Simulation summary

Crystal & System & Theory & Remark & Ground-state Bader charge of Cu [e] & q$_{Bader}$(Cu) with the core hole (hole charge included) [e] & Spread of initial-state Cu 2p3/2 binding-energy shifts over like sites (maximum minus minimum) [eV] \\
\hline
adsorbate-free Cu(111) & surface Cu atom (bonded to 9 Cu, and to Si of the adsorbate; level with the adsorbate-free surface's top heavy atom; one of 2 alike) beside reacted SiMe2Cl2 (split into C2H6ClSi (on Cu) and Cl (on Cu)), coverage = 1.14/nm2 & r2SCAN on r2SCAN+rVV10 geometries & other products may be lower & -0.02 & 0.48 & 0.09 \\